Computed values

amorphous HfO2 with 6.7 OH per nm², tetrakis(dimethylamido)hafnium adsorbed on a full inhibitor layer of butyl(dimethylamino)dimethylsilane (bound by SiMe2(nBu)(NMe2) + H* → SiC6H15* + C2H7N; 2.5 per nm²), less one molecule per cell,, 1.19 nm² cell, gas at 10 Pa / transition-state theory on HSE06-D3(BJ)//r2SCAN+rVV10 (remark: not checked against measurements; one patch of a glass that a learned potential made; with estimated vibrations) / log10(equilibrium coverage) of the molecularly adsorbed species at 250 °C, as a fraction of sites and with reactions neglected: -14.0
a-SiO2 (4.1 OH/nm²), reaction O-H* + Ir(acac)3 → O-Ir(acac)2* + Hacac (Ir(acac)3 = tris(acetylacetonato)iridium) at a full inhibitor layer of (dimethylamino)trimethylsilane (bound by SiMe3(NMe2) + H* → SiC3H9* + C2H7N; 2.8 per nm²), less one molecule per cell,, 1.45 nm² cell, gas at 10 Pa / transition-state theory on r2SCAN+rVV10 (remark: not checked against measurements; from a constrained structure, not a true saddle; one patch of a glass that a learned potential made; the slab has a lower form; the top may be a constrained point on the way into the layer; with estimated vibrations) / Arrhenius activation energy for reaction from the adsorbed state (250 °C): 1.46 eV / log k (base 10, k in s⁻¹) for the surface reaction from the adsorbed state at 250 °C: -3.5 / log10 of the rate constant of the reverse reaction in s⁻¹ at 250 °C: 10.1 / log10 of the reaction probability at 250 °C: -16.0
clean (110) facet of W, reaction [C4H9S]* + MoCp2H2 → H* + [C4H9S]MoH(C5H5)2 (MoCp2H2 = bis(cyclopentadienyl)dihydridomolybdenum) at a full inhibitor layer of butanethiol (bound by BuSH → C4H9S* + ½ H2; 6.1 per nm²), less one molecule per cell,, 1.48 nm² cell, gas at 10 Pa / transition-state theory on optB88-vdW//r2SCAN+rVV10 (remark: not checked against measurements; from a constrained structure, not a true saddle; other bonds change too; the reference layer relaxed to a lower form; the top may be a constrained point on the way into the layer; with estimated vibrations) / log10 of the site-normalised net rate (s⁻¹) at 150 °C, parallel reactions not considered: -32.8 / log10 of the site-normalised net rate (s⁻¹) at 250 °C, parallel reactions not considered: -26.7 / log10 of the site-normalised net rate (s⁻¹) at 350 °C, parallel reactions not considered: -22.5
bare TiN(100), reaction [C6H9]* + RuO4 → [C6H9]O2RuO2* at a full inhibitor layer of 1-hexyne (bound by BuCCH → C6H9* + ½ H2; 5.6 per nm²), less one molecule per cell,, 1.78 nm² cell / optB88-vdW//r2SCAN+rVV10 (remark: not checked against measurements; its electronic state is in doubt; other bonds change too) / ΔE, separated reactants → adsorbed products: -4.17 eV
clean (0001) facet of Ru, H2O adsorbed on a full inhibitor layer of chlorotrimethylsilane (bound by SiMe3Cl → SiC3H8Cl* + ½ H2; 2.5 per nm²), 1.57 nm² cell / transition-state theory on optB88-vdW//r2SCAN+rVV10 (remark: r2SCAN+rVV10 missed its lab check on layers' densities and losses; includes a rearrangement of the surface; some of the layer's molecules broke further as it was packed) / Arrhenius activation energy for molecular desorption (250 °C): 0.40 eV / lg(k_des/s⁻¹), molecular desorption, T = 150 °C: 11.5 / lg(k_des/s⁻¹), molecular desorption, T = 250 °C: 12.4 / lg(k_des/s⁻¹), molecular desorption, T = 350 °C: 13.0
clean (111) facet of Cu, reaction HfCp(OMe)3 → Hf(C5H5)(OMe)2* + OMe* (HfCp(OMe)3 = (cyclopentadienyl)trimethoxohafnium) at a full inhibitor layer of acetic acid (bound by AcOH → C2H3O2* + ½ H2; 6.7 per nm²), less one molecule per cell,, 1.48 nm² cell, gas at 10 Pa / transition-state theory on optB88-vdW//r2SCAN+rVV10 (remark: not checked against measurements; the inhibitors move aside, over an unknown barrier; the product can fall back, so it assumes a further step that takes 1 s; with estimated vibrations) / log10 of the site-normalised net rate (s⁻¹) at 150 °C, parallel reactions not considered: -6.7 / log10 of the site-normalised net rate (s⁻¹) at 250 °C, parallel reactions not considered: -8.4 / log10 of the site-normalised net rate (s⁻¹) at 350 °C, parallel reactions not considered: -9.7
a-Al2O3 (7.2 OH/nm²), reaction WOCl4 → WOCl3* + Cl* at a full inhibitor layer of aniline (bound by aniline + OH* → C6H6N* + H2O; 4.5 per nm²), less one molecule per cell,, 1.11 nm² cell, gas at 10 Pa / transition-state theory on optB88-vdW//r2SCAN+rVV10 (remark: not checked against measurements; from a constrained structure, not a true saddle; one patch of a glass that a learned potential made; the slab has a lower form; with estimated vibrations) / log k (base 10, k in s⁻¹) for the surface reaction from the adsorbed state at 400 °C: -4.6